compound	system	method	remark	base-10 logarithm of the reverse rate coefficient in s⁻¹ at 250 °C
pristine W(110)	reaction nPrCOOH → C4H7O* + O* + H* (in which further bonds part too; nPrCOOH = butanoic acid), A = 1.13 nm², P = 10 Pa	transition-state theory on optB88-vdW//r2SCAN+rVV10	r2SCAN+rVV10 missed its lab check on sticking probabilities; other bonds change too; with estimated vibrations	-17.8